Computed values

Bi3Sr5O12 in P-1; DFT-r2SCAN; density 6.75 g/cm³; energy above competing phases 8 meV/atom; cohesive energy 4.64 eV/atom; states at Fermi level 0.14 per eV per atom
ZnLaAsO in R-3m; DFT-r2SCAN; density 6.29 g/cm³; energy above competing phases 28 meV/atom; cohesive energy 4.83 eV/atom
PdHg2Ag2F18 in P-3; HSEsol; density 5.00 g/cm³; energy above competing phases 72 meV/atom
TlFeCO6Se in P31c; r²SCAN+U+rVV10; density 5.40 g/cm³; energy above competing phases 22 meV/atom
Ti2ScMnO6 in R3; DFT-r2SCAN; density 4.46 g/cm³; energy above competing phases 46 meV/atom; cohesive energy 6.49 eV/atom
Mn3SnGe2 in P6/mmm; DFT-r2SCAN; density 6.94 g/cm³; energy above competing phases 82 meV/atom; cohesive energy 3.52 eV/atom; states at Fermi level 0.44 per eV per atom
Ta3Ba4LiN8 in P2_1/c; DFT-r2SCAN; density 6.93 g/cm³; energy above competing phases 50 meV/atom; cohesive energy 5.75 eV/atom
Ni3TlS4 in Fmm2; DFT-r2SCAN; density 4.61 g/cm³; cohesive energy 3.88 eV/atom; states at Fermi level 0.474 per eV per atom